Computed values

Task: estimate the r2SCAN+rVV10 result for PbGe2Si5 (space group Pmm2).
Answer: volume 22.8 Å³/atom

Q: What does HSE06 give for Mg3InHf4Co6 (space group Pm)?
A: The volume is 16.0 Å³/atom.

Task: estimate the r2SCANh result for BiGa₂FeO₆ (space group R3, rhombohedral) (remark: not the ground state).
Answer: volume 10.9 Å³/atom

Task: estimate the PBEsol result for Sc₂Zr₃Co₂ (space group C2/m, monoclinic) (1.5 GPa).
Answer: volume 18.6 Å³/atom

Q: What does PBEsol give for CuBeSe₂ (space group I4̄2d, tetragonal)?
A: The volume is 18.4 Å³/atom.

Q: What does r2SCAN give for Sr₂TeSeV₄O₁₆ (space group C2/m, monoclinic)?
A: The volume is 15.1 Å³/atom.

Q: What does PET-OMat-S (machine-learned potential) give for Mg5PrY2 (space group I4/mmm)?
A: The volume is 26.8 Å³/atom.

Task: estimate the PET-MAD-S 1.6 (machine-learned potential) result for Hf₂ZrN (space group Cmmm, orthorhombic).
Answer: volume 17.5 Å³/atom